DFT results

crystal	system	method	remark	result
amorphous-phase Ga2O3	Ga atom (bonded to 5 O at 1.88 to 1.96 Å), quenched structure 6, no defects	HSE06 on r2SCAN geometries	such values missed their lab check; a learned potential made the glass	⁷¹Ga quadrupolar coupling constant C_Q 19.8 MHz
cyclo[C(CH)CHCHCHCH]* + O* → cyclo[C(C)CHCHCHCH]* + OH* on Rh(100)	-	r2SCAN+rVV10//rev-vdW-DF2	the same calculation in rev-vdW-DF2 missed its lab check	reaction barrier referenced to the separately adsorbed reactants 1.15 eV
diffusion of Nb along the Σ3 (111) symmetric tilt grain boundary with a [1-10] tilt axis in bcc Mo	-	r2SCAN meta-GGA	this method missed its lab check	segregation energy referenced to the solute's lowest-energy site in bulk Mo (negative values favor segregation) -0.05 eV
amorphous oxide of In and Zn in the atomic ratio 2:1	O atom (bonded to 2 In and 2 Zn; 3.77 Å from the defect) at an O vacancy (charge 0; the missing O was bonded to 4 In; nearest metals In at 1.4 Å, In at 2.0 Å, In at 2.4 Å, In at 2.8 Å and Zn at 3.7 Å)	HSE06 on r2SCAN geometries	such values missed their lab check; a learned potential made the glass	¹⁷O quadrupolar coupling constant C_Q -1.99 MHz
amorphous 3:1:1 indium-gallium-zinc oxide	O atom (bonded to 3 In and 1 Zn; 3.12 Å from the defect) at an O vacancy with one H 2.7 Å away (charge -1; as H on metal; the missing O was bonded to 4 In; the metals nearest to the vacant site are In at 1.9 Å, In at 2.3 Å, In at 2.6 Å, In at 2.7 Å and In at 2.8 Å)	HSE06 on r2SCAN geometries	such values missed their lab check; a learned potential made the glass; it may ionize in a larger cell; metals trap two of the electrons, and in HSE06 such forms are almost never as stable as charge +1	¹⁷O quadrupolar coupling constant C_Q -2.67 MHz
initially bare (10-10)-oriented GaN after a surface uptake of 9.1 × 10¹⁴ HBr/cm²	removal of one surface atom as GaBr3(g), periodic surface cell, 0.99 nm² in area	rev-vdW-DF2//r2SCAN+rVV10	not checked against measurements; a rebuilt layer, which a real surface needn't reach; an upper bound	removal energy at the easiest site found, with any ligands taken from the surface 0.56 eV
amorphous In-Ga-Zn oxide (In:Ga:Zn = 2:1:1)	O atom (bonded to 3 In; to 3 In and 1 Zn without the defect; 2.42 Å from the defect) at an O vacancy (charge +2; the missing O was bonded to 3 In and 1 Zn; nearest metals In at 2.2 Å, In at 2.4 Å, In at 2.4 Å, Zn at 2.9 Å and Ga at 3.5 Å)	LAK on r2SCAN geometries	such values missed their lab check; a learned potential made the glass; includes a lasting rearrangement of the glass	¹⁷O quadrupolar coupling constant C_Q 5.63 MHz
amorphous-phase InGaZnO4	In atom (neighbours O at 2.07, 2.16, 2.18, 2.19, 2.33 and 2.36 Å; nearest metal Ga at 3.15 Å; 3.94 Å from the defect) at an O vacancy with one H 2.5 Å away (charge 0; as H on metal; the missing O was bonded to 2 In and 2 Zn; the metals nearest to the vacant site are In at 2.3 Å, Zn at 2.4 Å, Zn at 2.4 Å, In at 2.8 Å and Zn at 2.9 Å)	LAK on r2SCAN geometries	not checked against measurements; a learned potential made the glass; it may ionize in a larger cell; the isotropic part lacks core polarization; this form is never the stable one in HSE06	A_iso(¹¹⁵In) 186 MHz; weakest principal hyperfine coupling to the indium-115 nucleus 184 MHz; middle eigenvalue of the In-115 hyperfine matrix (ordered by magnitude) 185 MHz; ¹¹⁵In A-tensor principal value (largest by absolute value) 188 MHz